Simulation summary

We ran r2SCAN+rVV10 on melt-quenched amorphous Si0.66Al0.34O0.5N0.89 (remark: a learned potential made the glass) and found that its density (d) is 2.965 g/cm^3, its Young's modulus E is 197 GPa, its average cation CN is 4.08, its average distance between bonded atoms is 1.762 Å and its per-atom formation energy is -1.76 eV per atom.
When melt-quenched amorphous HfO2-TiO2-SiO2 (molar ratio 56:31:13) is calculated with r2SCAN+rVV10 (remark: a learned potential made the glass), the density (d) is 6.829 g/cm^3, the Young's modulus E is 126 GPa, the average cation CN is 5.79, the average distance between bonded atoms is 2.012 Å and the per-atom formation energy is -3.48 eV per atom.
We ran r2SCAN+rVV10 on melt-quenched amorphous HfO2-Ta2O5 (molar ratio 75:25) (remark: a learned potential made the glass) and found that its density (d) is 8.631 g/cm^3, its Young's modulus E is 130 GPa, its average cation CN is 6.14, its average distance between bonded atoms is 2.062 Å and its per-atom formation energy is -3.43 eV per atom.
When melt-quenched amorphous La2O3-SiO2 (molar ratio 52.7:47.3) is calculated with r2SCAN+rVV10 (remark: a learned potential made the glass), the density (d) is 5.398 g/cm^3, the Young's modulus E is 81.1 GPa, the average cation CN is 6.16, the average distance between bonded atoms is 2.335 Å and the per-atom formation energy is -3.57 eV per atom.
We ran r2SCAN+rVV10 on melt-quenched amorphous Se58Ge32Ga10 (remark: a learned potential made the glass) and found that its density (d) is 4.599 g/cm^3, its Young's modulus E is 24.9 GPa, its average number of nearest neighbors per atom is 2.90, its average distance between bonded atoms is 2.440 Å and its per-atom formation energy is -0.271 eV per atom.
We ran r2SCAN+rVV10 on melt-quenched amorphous In2O3-Ga2O3-SnO2-ZnO (molar ratio 37.1:14.4:27.3:21.2) (remark: a learned potential made the glass) and found that its density (d) is 6.409 g/cm^3, its Young's modulus E is 117 GPa, its average cation CN is 5.30, its average distance between bonded atoms is 2.078 Å and its per-atom formation energy is -1.79 eV per atom.
When a-W45B33Mo22 is calculated with r2SCAN meta-GGA (remark: a learned potential made the glass), the density (d) is 13.93 g/cm^3, the average number of nearest neighbors per atom is 11.6, the average distance between bonded atoms is 2.632 Å and the per-atom formation energy is 0.0319 eV per atom.
When melt-quenched amorphous Y2O3-ZrO2-HfO2 (molar ratio 25.8:47.8:26.4) is calculated with r2SCAN+rVV10 (remark: a learned potential made the glass), the density (d) is 6.184 g/cm^3, the Young's modulus E is 125 GPa, the average cation CN is 6.45, the average distance between bonded atoms is 2.203 Å and the per-atom formation energy is -3.76 eV per atom.
When melt-quenched amorphous HfO2-Al2O3 (molar ratio 83.7:16.3) is calculated with r2SCAN+rVV10 (remark: a learned potential made the glass), the density (d) is 8.180 g/cm^3, the Young's modulus E is 171 GPa, the average cation CN is 6.07, the average distance between bonded atoms is 2.049 Å and the per-atom formation energy is -3.61 eV per atom.
We ran r2SCAN+rVV10 on amorphous Si57Mg26B17 oxide (remark: a learned potential made the glass) and found that its density (d) is 2.433 g/cm^3, its Young's modulus E is 69.9 GPa, its average cation CN is 4.03, its average distance between bonded atoms is 1.717 Å and its per-atom formation energy is -2.88 eV per atom.
We ran r2SCAN+rVV10 on melt-quenched amorphous HfO2-TiO2 (molar ratio 71:29) (remark: a learned potential made the glass) and found that its density (d) is 7.995 g/cm^3, its Young's modulus E is 139 GPa, its average cation CN is 6.23, its average distance between bonded atoms is 2.062 Å and its per-atom formation energy is -3.61 eV per atom.
When a-Cu75Y25 is calculated with r2SCAN meta-GGA (remark: a learned potential made the glass), the density (d) is 7.158 g/cm^3, the average number of nearest neighbors per atom is 11.6, the average distance between bonded atoms is 2.800 Å and the per-atom formation energy is -0.147 eV per atom.